Computed values

At the r2SCAN shifted to the HSE06 gap level, CdBaF4 (Cmc21, no. 36) shows a refractive index n (λ → ∞) of 1.52, a high-frequency dielectric constant of 2.32, a real part of the complex refractive index at 589 nm of 1.53, a Δn (long-wavelength limit) of 0.012, a birefringence Δn at 589 nm of 0.013 and a reciprocal dispersive power of 75.
At the r2SCAN shifted to the HSE06 gap level, Na3Cu(NO3)(P2O7)·3H2O (P21/m) shows a refractive index n (λ → ∞) of 1.53, a high-frequency dielectric constant of 2.33, a real part of the complex refractive index at 589 nm of 1.54, a Δn (long-wavelength limit) of 0.085, a birefringence Δn at 589 nm of 0.091 and a reciprocal dispersive power of 51.
At the r2SCAN+rVV10 shifted to the HSE06 gap level, BiPb2LiTe4 (P2/m, no. 10) shows a refractive index n (λ → ∞) of 5.09, a high-frequency dielectric constant of 25.9, a real part of the complex refractive index at 589 nm of 4.40, a Δn (long-wavelength limit) of 0.302, a birefringence Δn at 589 nm of 0.859 and an energy at which direct absorption first reaches 1 per micrometre of 0.82 eV.
At the r2SCAN shifted to the HSE06 gap level, YLaNa2O4 (P2/m, no. 10) shows a refractive index n (λ → ∞) of 1.83, a high-frequency dielectric constant of 3.36, a real part of the complex refractive index at 589 nm of 1.86, a Δn (long-wavelength limit) of 0.103, a birefringence Δn at 589 nm of 0.111 and a reciprocal dispersive power of 39.
According to r2SCAN shifted to the HSE06 gap, lanthanum magnesium titanate (La2MgTiO6) (R-3, no. 148) has a refractive index n (λ → ∞) of 2.12, a high-frequency dielectric constant of 4.48, a real part of the complex refractive index at 589 nm of 2.17, a Δn (long-wavelength limit) of 0.055, a birefringence Δn at 589 nm of 0.057 and a reciprocal dispersive power of 33.
At the r2SCAN+rVV10 shifted to the HSE06 gap level, C6H6CdCl2N4 (P21/c, no. 14) shows a refractive index n (λ → ∞) of 1.82, a high-frequency dielectric constant of 3.33, a real part of the complex refractive index at 589 nm of 1.88, a Δn (long-wavelength limit) of 0.403, a birefringence Δn at 589 nm of 0.489 and a reciprocal dispersive power of 18.
According to r2SCAN+rVV10 shifted to the HSE06 gap, AuSbSe (Pc, no. 7) has a refractive index n (λ → ∞) of 4.07, a high-frequency dielectric constant of 16.6, a real part of the complex refractive index at 589 nm of 4.80, a Δn (long-wavelength limit) of 0.870, a birefringence Δn at 589 nm of 1.828 and an energy at which direct absorption first reaches 1 per micrometre of 0.84 eV.
According to r2SCAN+rVV10 shifted to the HSE06 gap, C17H10BrNO3 (P-1) has a refractive index n (λ → ∞) of 1.92, a high-frequency dielectric constant of 3.68, a real part of the complex refractive index at 589 nm of 2.02, a Δn (long-wavelength limit) of 0.379, a birefringence Δn at 589 nm of 0.481 and a reciprocal dispersive power of 10.
According to r2SCAN shifted to the HSE06 gap, Sc2ErLi3Se6 (C2/m, no. 12) has a refractive index n (λ → ∞) of 2.56, a high-frequency dielectric constant of 6.56, a real part of the complex refractive index at 589 nm of 2.78, a Δn (long-wavelength limit) of 0.153, a birefringence Δn at 589 nm of 0.235 and an energy at which direct absorption first reaches 1 per micrometre of 3.04 eV.
At the r2SCAN shifted to the HSE06 gap level, Zr2RuPtBi2 (I-42d) shows a refractive index n (λ → ∞) of 4.19, a high-frequency dielectric constant of 17.6, a real part of the complex refractive index at 589 nm of 5.64, a Δn (long-wavelength limit) of 0.002, a birefringence Δn at 589 nm of 0.231 and an energy at which direct absorption first reaches 1 per micrometre of 1.23 eV.
At the r2SCAN+rVV10 shifted to the HSE06 gap level, chromium antimony triselenide (CrSbSe3) (Pnma, no. 62) shows a refractive index n (λ → ∞) of 3.55, a high-frequency dielectric constant of 12.6, a real part of the complex refractive index at 589 nm of 4.57, a Δn (long-wavelength limit) of 0.173, a birefringence Δn at 589 nm of 0.232 and an energy at which direct absorption first reaches 1 per micrometre of 1.64 eV.
According to r2SCAN shifted to the HSE06 gap, InRbSiO4 (P31c, no. 159) has a refractive index n (λ → ∞) of 1.61, a high-frequency dielectric constant of 2.59, a real part of the complex refractive index at 589 nm of 1.63, a Δn (long-wavelength limit) of 0.037, a birefringence Δn at 589 nm of 0.041 and a reciprocal dispersive power of 47.
According to r2SCAN+rVV10 shifted to the HSE06 gap, C12H32Br2NiO4S6 (P-1, no. 2) has a refractive index n (λ → ∞) of 1.76, a high-frequency dielectric constant of 3.10, a real part of the complex refractive index at 589 nm of 1.79, a Δn (long-wavelength limit) of 0.018, a birefringence Δn at 589 nm of 0.017 and a reciprocal dispersive power of 39.
According to r2SCAN shifted to the HSE06 gap, K2InSi4O11H (P21/m, no. 11) has a refractive index n (λ → ∞) of 1.56, a high-frequency dielectric constant of 2.44, a real part of the complex refractive index at 589 nm of 1.58, a Δn (long-wavelength limit) of 0.007, a birefringence Δn at 589 nm of 0.007 and a reciprocal dispersive power of 71.
According to r2SCAN+rVV10 shifted to the HSE06 gap, Pd2Cs3Cl7 (I4/mmm, no. 139) has a refractive index n (λ → ∞) of 2.54, a high-frequency dielectric constant of 6.47, a real part of the complex refractive index at 589 nm of 4.48, a Δn (long-wavelength limit) of 0.485, a birefringence Δn at 589 nm of 2.327 and an energy at which direct absorption first reaches 1 per micrometre of 2.20 eV.
According to r2SCAN shifted to the HSE06 gap + SOC, UCa2Rb2O6 (C2/m, no. 12) has a refractive index n (λ → ∞) of 1.76, a high-frequency dielectric constant of 3.11, a real part of the complex refractive index at 589 nm of 1.79, a Δn (long-wavelength limit) of 0.080, a birefringence Δn at 589 nm of 0.088 and a reciprocal dispersive power of 36.